Simulation summary

1. Cd3Zn2S3Se2 (space group Imm2), (100) surface, 4.0 Å film: HSE06 ionization energy 6.24 eV
2. (110) CrGeO₄ surface (space group I4₁md), 8.8 Å thick film: HSE06 ionization energy 8.50 eV
3. IrAsTe (space group P21/c), (001) surface, 12.4 Å film: PBEsol ionization energy 4.77 eV
4. (100) Zn₂SnGeAs₄ surface (space group I-4), 5.7 Å thick film: r2SCAN+D3(BJ) ionization energy 5.11 eV